{"compound": "Li2SiF6 (lithium silicofluoride)", "space_group": "P31c, no. 159", "method": "DFT-HSE06", "ΔHf [eV/atom]": -3.24, "measured": "Li2SiF6 (P321): formation enthalpy = -688.9 kcal/mol (298 K)"}
{"compound": "LaAlSi", "space_group": "I4_1md, no. 109", "method": "DFT-PBE", "ΔHf [eV/atom]": -0.68}
{"compound": "NaSnAs", "space_group": "P6_3mc, no. 186", "method": "DFT-r2SCAN", "ΔHf [eV/atom]": -0.38}
{"compound": "Ca2LaGa", "space_group": "I4/mmm, no. 139", "method": "DFT-r2SCAN", "ΔHf [eV/atom]": -0.10}
{"compound": "CsAlCl4", "space_group": "Pnma", "method": "DFT-r2SCAN", "ΔHf [eV/atom]": -2.09}
{"compound": "Cu2ScS3", "space_group": "R3m, no. 160", "method": "DFT-PBE", "ΔHf [eV/atom]": -0.93}
{"compound": "HgWO4 (mercuric tungstate)", "space_group": "Pnc2, no. 30", "method": "r²SCANh", "ΔHf [eV/atom]": -1.63, "measured": "HgWO4 (C2/c): formation enthalpy = -937 kJ/mol, or -1.62 eV/atom (298 K)"}
{"compound": "RbCrCl3", "space_group": "C2/c, no. 15", "method": "PBE+U", "ΔHf [eV/atom]": -1.76}
{"compound": "Mg3Au2Ga4", "space_group": "I4/mmm, no. 139", "method": "DFT-PBE", "ΔHf [eV/atom]": -0.28}
{"compound": "NaCu3S3", "space_group": "P-6m2, no. 187", "method": "DFT-r2SCAN", "ΔHf [eV/atom]": -0.46}
{"compound": "Zr4VSb3", "space_group": "Cmcm, no. 63", "method": "DFT-PBE", "ΔHf [eV/atom]": -0.49}
{"compound": "RbZn4As3", "space_group": "P-6m2, no. 187", "method": "r²SCAN+rVV10", "ΔHf [eV/atom]": -0.35}
{"compound": "Li5Mn3O8", "space_group": "F222, no. 22", "method": "r²SCAN+U", "ΔHf [eV/atom]": -2.16}
{"compound": "CdNiF5", "space_group": "P-1, no. 2", "method": "r²SCAN+U", "ΔHf [eV/atom]": -2.11}
{"compound": "LiYSiSe4", "space_group": "P21", "method": "r²SCAN+rVV10", "ΔHf [eV/atom]": -1.31}
{"compound": "GdIr3Be2", "space_group": "P6/mmm", "method": "DFT-r2SCAN", "ΔHf [eV/atom]": -0.70}
{"compound": "CsNiBr3 (caesium nickel bromide)", "space_group": "P6_3/mmc, no. 194", "method": "DFT-r2SCAN", "ΔHf [eV/atom]": -1.28}
{"compound": "double perovskite K2NaGaF6", "method": "r²SCAN0", "ΔHf [eV/atom]": -3.17}
{"compound": "MgCdSiS4", "space_group": "I-4, no. 82", "method": "r²SCAN+rVV10", "ΔHf [eV/atom]": -1.01}
{"compound": "PdPb7Bi2", "space_group": "I4/m, no. 87", "method": "DFT-r2SCAN", "ΔHf [eV/atom]": -0.06}
{"compound": "YInF6", "space_group": "Imma, no. 74", "method": "DFT-PBE", "ΔHf [eV/atom]": -3.29}
{"compound": "Gd2Co6Ni11", "space_group": "R-3m, no. 166", "method": "DFT-PBE", "ΔHf [eV/atom]": -0.12}
{"compound": "Li3Mn2(PO4)3", "space_group": "P-1", "method": "r²SCAN+U", "ΔHf [eV/atom]": -2.44}
{"compound": "Li2V3F8", "space_group": "R-3m", "method": "r²SCAN+rVV10", "ΔHf [eV/atom]": -3.04}
{"compound": "Li3ZnInSi2", "space_group": "R3m, no. 160", "method": "r²SCAN+rVV10", "ΔHf [eV/atom]": -0.24}
{"compound": "CuSeO4 (cupric selenate)", "space_group": "P2_1/m, no. 11", "method": "r²SCAN+rVV10", "ΔHf [eV/atom]": -0.73, "measured": "CuSeO4 (phase not stated): formation enthalpy = -114.36 kcal/mol (298 K)"}
{"compound": "Na4SrSI4", "space_group": "Pmmn", "method": "DFT-r2SCAN", "ΔHf [eV/atom]": -1.64}
{"compound": "VReBr2Cl4", "space_group": "C2/m, no. 12", "method": "r²SCAN+U", "ΔHf [eV/atom]": -1.02}
{"compound": "EuOCl (europium oxide chloride)", "space_group": "P4/nmm, no. 129", "method": "r²SCAN+rVV10", "ΔHf [eV/atom]": -2.52}
{"compound": "Ca3Fe2O5Cl2", "space_group": "I4/mmm, no. 139", "method": "DFT-r2SCAN", "ΔHf [eV/atom]": -2.49}
{"compound": "GdMgCu4", "space_group": "F-43m", "method": "DFT-r2SCAN", "ΔHf [eV/atom]": -0.20}
{"compound": "CsLiAs2O6", "space_group": "P1", "method": "DFT-r2SCAN", "ΔHf [eV/atom]": -1.66}